{"compound": "hexagonal CaZn₂", "space_group": "#191", "method": "r2SCAN meta-GGA", "real dielectric function ε1(633 nm)": -14, "imaginary part of the dielectric function at 633 nm": 6.5}
{"compound": "orthorhombic SrSn", "space_group": "#63", "method": "r2SCAN meta-GGA", "real dielectric function ε1(633 nm)": 17, "imaginary part of the dielectric function at 633 nm": 16}
{"compound": "tetragonal Nb₃PdAg", "space_group": "#107", "method": "r2SCAN meta-GGA", "real dielectric function ε1(633 nm)": 1.2, "imaginary part of the dielectric function at 633 nm": 31}
{"compound": "hexagonal CsMo₃Se₃", "space_group": "#176", "method": "r²SCAN+rVV10", "real dielectric function ε1(633 nm)": 14, "imaginary part of the dielectric function at 633 nm": 2.3}
{"compound": "tetragonal SrAgO₂", "space_group": "#123", "method": "r2SCAN meta-GGA", "real dielectric function ε1(633 nm)": -0.25, "imaginary part of the dielectric function at 633 nm": 0.76}
{"compound": "orthorhombic La₂Ag₃Ga", "space_group": "#25", "method": "r2SCAN meta-GGA", "real dielectric function ε1(633 nm)": -7.7, "imaginary part of the dielectric function at 633 nm": 15}
{"compound": "tetragonal SrMg₂AuGe", "space_group": "#107", "method": "r2SCAN meta-GGA", "real dielectric function ε1(633 nm)": 7.7, "imaginary part of the dielectric function at 633 nm": 20}
{"compound": "hexagonal BaAg₄Al₆", "space_group": "#187", "method": "r2SCAN meta-GGA", "real dielectric function ε1(633 nm)": -13, "imaginary part of the dielectric function at 633 nm": 22}
{"compound": "monoclinic Sr₂LaYSe₄", "space_group": "#10", "method": "r²SCAN+rVV10", "real dielectric function ε1(633 nm)": 1.2, "imaginary part of the dielectric function at 633 nm": 2.0}
{"compound": "monoclinic BaSb₂", "space_group": "#11", "method": "r²SCAN+rVV10", "real dielectric function ε1(633 nm)": 11, "imaginary part of the dielectric function at 633 nm": 12}
{"compound": "cubic TmIn", "space_group": "#221", "method": "r2SCAN meta-GGA", "real dielectric function ε1(633 nm)": -4.4, "imaginary part of the dielectric function at 633 nm": 27}
{"compound": "hexagonal Nb₄GeB₂As", "space_group": "#187", "method": "r2SCAN meta-GGA", "real dielectric function ε1(633 nm)": 5.9, "imaginary part of the dielectric function at 633 nm": 20}